clean Ge(001)-2×1 whose outermost atomic layer is Si, reaction Si2H6(g) → SiH3* + SiH3* (dissociative adsorption; the two halves go to the two atoms of one dimer) at whichever two nearby dimer atoms give the lowest path (bare Si and bare Si), 2.56 nm² surface cell / transition-state theory on r2SCAN+rVV10 (remark: this method missed its lab check on barriers; a lower path may exist) / log10 of the rate of crossing the barrier in s⁻¹ (from the gas at 1 Torr, per free site, 300 °C): 0.9 / log10 of the rate of crossing the barrier in s⁻¹ (from the gas at 1 Torr, per free site, 400 °C): 1.1 / log10 of the rate of crossing the barrier in s⁻¹ (from the gas at 1 Torr, per free site, 500 °C): 1.2 / log10 of the rate constant of crossing the barrier in s⁻¹ (from the adsorbed state, 300 °C): 6.7 / log10 of the rate constant of crossing the barrier in s⁻¹ (from the adsorbed state, 400 °C): 7.6 / log10 of the rate constant of crossing the barrier in s⁻¹ (from the adsorbed state, 500 °C): 8.2
SiO2 (amorphous, OH surface density 4.1/nm²), etch step (*O)2SiF2 + HCOOH(g) → (*O)SiF2(OCHO) + *OH (HCOOH breaking the Si-O back bond; once the site has reacted with 1 HF), reacting Si: initial d(Si-F) = 1.57, 1.58 Å, d(Si-O) = 1.60, 1.61 Å, 1.61 Å bond broken, 1.45 nm² supercell / transition-state theory on HSE06-D3(BJ)//r2SCAN+rVV10 (remark: r2SCAN+rVV10 missed its lab check on barriers; one patch of a glass that a learned potential made; one site of one small amorphous model; the surface is metastable, as it has a lower form) / log10 of the rate of crossing the barrier in s⁻¹ (from the gas at 1 Torr, per free site, 25 °C): -4.2 / log10 of the rate of crossing the barrier in s⁻¹ (from the gas at 1 Torr, per free site, 250 °C): -2.0 / log10 of the rate of crossing the barrier in s⁻¹ (from the gas at 1 Torr, per free site, 600 °C): -0.7 / log10 of the rate constant of crossing the barrier in s⁻¹ (from the adsorbed state, 25 °C): -3.3 / log10 of the rate constant of crossing the barrier in s⁻¹ (from the adsorbed state, 250 °C): 3.3 / log10 of the rate constant of crossing the barrier in s⁻¹ (from the adsorbed state, 600 °C): 6.8
silicon (100)-(2×1) surface whose dimers each carry one NH2 and one H, with NH2 always on the same side of the row, etch step (*Si)2(*SiH)Si(NH2) + HF(g) → (*Si)2SiF(NH2) + *SiH2 (HF breaking the Si-Si dimer bond), 1.18 nm² surface cell / transition-state theory on HSE06-D3(BJ)//r2SCAN+rVV10 with a ωB97M-V cluster correction (remark: r2SCAN+rVV10 missed its lab check on barriers; a higher saddle may lie on the way) / log10 of the rate of crossing the barrier in s⁻¹ (from the gas at 1 Torr, per free site, 250 °C): -7.3 / log10 of the rate of crossing the barrier in s⁻¹ (from the gas at 1 Torr, per free site, 600 °C): -2.9 / log10 of the rate constant of crossing the barrier in s⁻¹ (from the adsorbed state, 25 °C): -15.8 / log10 of the rate constant of crossing the barrier in s⁻¹ (from the adsorbed state, 250 °C): -3.1 / log10 of the rate constant of crossing the barrier in s⁻¹ (from the adsorbed state, 600 °C): 3.7
H-terminated Si(001)-(2×1) with one subsurface C atom directly below the reaction site, reaction SiCl2(g) + H* → SiHCl2* (insertion in a surface bond) at a surface Si atom, 2.36 nm² surface cell / transition-state theory on r2SCAN+rVV10 (remark: not checked against measurements) / log10 of the rate of crossing the barrier in s⁻¹ (from the gas at 1 Torr, per free site, 400 °C): 1.9 / log10 of the rate of crossing the barrier in s⁻¹ (from the gas at 1 Torr, per free site, 600 °C): 1.8 / log10 of the rate of crossing the barrier in s⁻¹ (from the gas at 1 Torr, per free site, 800 °C): 1.8 / log10 of the rate of crossing the barrier in s⁻¹ (from the gas at 1 Torr, per free site, 1000 °C): 1.8 / log10 of the rate constant of crossing the barrier in s⁻¹ (from the adsorbed state, 400 °C): 9.3 / log10 of the rate constant of crossing the barrier in s⁻¹ (from the adsorbed state, 600 °C): 10.0
Ge(111) surface with H termination, reaction Si2H6(g) + H* → Si2H5* + H2(g) (exchange with a surface group; the molecule's Si atom gives one of its own H atoms to the leaving group, and takes the surface's) at a surface Ge atom, 1.25 nm² surface cell / transition-state theory on rev-vdW-DF2//r2SCAN+rVV10 (remark: not checked against measurements) / log10 of the rate of crossing the barrier in s⁻¹ (from the gas at 1 Torr, per free site, 300 °C): -11.9 / log10 of the rate of crossing the barrier in s⁻¹ (from the gas at 1 Torr, per free site, 400 °C): -9.4 / log10 of the rate of crossing the barrier in s⁻¹ (from the gas at 1 Torr, per free site, 500 °C): -7.6 / log10 of the rate constant of crossing the barrier in s⁻¹ (from the adsorbed state, 300 °C): -3.7 / log10 of the rate constant of crossing the barrier in s⁻¹ (from the adsorbed state, 400 °C): -1.1
(0001) surface of β-Si3N4 covered by 6.0 NH2 and 6.0 NH per nm², reaction N-H* + HfCl4 → N-HfCl3* + HCl (first ligand exchange), 1.50 nm² surface cell / transition-state theory on r2SCAN+rVV10 (remark: this method missed its lab check on barriers; a lower path may exist; the products lie above the transition state) / log10 of the rate of crossing the barrier in s⁻¹ (from the gas at 1 Torr, per free site, 400 °C): 4.2
Si(001)-(2×1):H with one Sn atom in the nearest like top-layer position not directly bonded to the reaction site, which is itself not part of the H coverage, reaction SiHCl3(g) → SiHCl2* + Cl* (dissociative adsorption) at the two atoms of one dimer (bare Si and bare Si), 2.36 nm² surface cell / transition-state theory on RPBE//r2SCAN+rVV10 (remark: r2SCAN+rVV10 missed its lab check on barriers) / log10 of the rate of crossing the barrier in s⁻¹ (from the gas at 1 Torr, per free site, 400 °C): -2.8 / log10 of the rate of crossing the barrier in s⁻¹ (from the gas at 1 Torr, per free site, 600 °C): -1.8 / log10 of the rate of crossing the barrier in s⁻¹ (from the gas at 1 Torr, per free site, 800 °C): -1.2 / log10 of the rate of crossing the barrier in s⁻¹ (from the gas at 1 Torr, per free site, 1000 °C): -0.7
H-covered InP(001)-2×2, reaction In(CH3)3(g) + H* → In(CH3)2* + CH4(g) (exchange with a surface group; the molecule's C atom bonds to the surface group's H atom, and the rest of the molecule stays on the surface) at a surface P atom, one H on each dimer, 1.39 nm² cell / transition-state theory on ωB97M-V//r2SCAN+rVV10 (remark: not checked against measurements) / log10 of the rate of crossing the barrier in s⁻¹ (from the gas at 1 Torr, per free site, 400 °C): -2.3 / log10 of the rate of crossing the barrier in s⁻¹ (from the gas at 1 Torr, per free site, 550 °C): -1.8 / log10 of the rate of crossing the barrier in s⁻¹ (from the gas at 1 Torr, per free site, 700 °C): -1.4 / log10 of the rate constant of crossing the barrier in s⁻¹ (from the adsorbed state, 400 °C): 2.6 / log10 of the rate constant of crossing the barrier in s⁻¹ (from the adsorbed state, 550 °C): 4.4 / log10 of the rate constant of crossing the barrier in s⁻¹ (from the adsorbed state, 700 °C): 5.6
clean germanium (001) surface with a 2×1 reconstruction, reaction GeH4(g) → GeH3* + H* (dissociative adsorption; GeH3 goes to the Sn atom and H to the Ge atom) at neighbouring atoms of two dimers in one row (bare Ge and bare Sn), 2.56 nm² surface cell / transition-state theory on HSE06-D3(BJ)//r2SCAN+rVV10 (remark: r2SCAN+rVV10 missed its lab check on barriers) / log10 of the rate of crossing the barrier in s⁻¹ (from the gas at 1 Torr, per free site, 300 °C): -0.4 / log10 of the rate of crossing the barrier in s⁻¹ (from the gas at 1 Torr, per free site, 400 °C): 0.1 / log10 of the rate of crossing the barrier in s⁻¹ (from the gas at 1 Torr, per free site, 500 °C): 0.5 / log10 of the rate constant of crossing the barrier in s⁻¹ (from the adsorbed state, 300 °C): 5.1 / log10 of the rate constant of crossing the barrier in s⁻¹ (from the adsorbed state, 400 °C): 6.1 / log10 of the rate constant of crossing the barrier in s⁻¹ (from the adsorbed state, 500 °C): 6.9
bare anatase TiO2(001) surface, etch step *TiF + HF(g) → *TiF-F + H (on 1 OH) (HF splitting its H-F bond; once the site has reacted with 1 HF), 1.28 nm² surface cell / transition-state theory on ωB97M-V//r2SCAN+rVV10 (remark: not checked against measurements; a barrierless path may exist; a lower path may exist) / log10 of the rate of crossing the barrier in s⁻¹ (from the gas at 1 Torr, per free site, 250 °C): 0.7 / log10 of the rate of crossing the barrier in s⁻¹ (from the gas at 1 Torr, per free site, 600 °C): 1.8 / log10 of the rate constant of crossing the barrier in s⁻¹ (from the adsorbed state, 25 °C): -2.0 / log10 of the rate constant of crossing the barrier in s⁻¹ (from the adsorbed state, 250 °C): 4.6 / log10 of the rate constant of crossing the barrier in s⁻¹ (from the adsorbed state, 600 °C): 8.2